Calculated properties

* fluorine-terminated TiN(111) with fluorine on every site that the next nitrogen layer would occupy, reaction F* + HfCp(NMe2)3 → NMe2* + Hf(C5H5)F(NMe2)2 (HfCp(NMe2)3 = (cyclopentadienyl)tris(dimethylamido)hafnium), slab cell with a surface area of 0.93 nm²: r2SCAN+rVV10 (remark: this method missed its lab check on barriers; a lower path may exist; a structure isn't fully relaxed; crowded by its periodic images) energy barrier with respect to the adsorbed state 2.31 eV, ΔE$_{TS}$ (vs. separated reactants) 1.57 eV
* bare a-HfO$_2$, reaction HfCp(NMe2)3 → Hf(C5H5)(NMe2)2* + NMe2* (HfCp(NMe2)3 = (cyclopentadienyl)tris(dimethylamido)hafnium), slab cell with a surface area of 1.19 nm²: r2SCAN+rVV10 (remark: this method missed its lab check on barriers; crowded by its periodic images; one patch of a glass that a learned potential made) energy barrier with respect to the adsorbed state 0.34 eV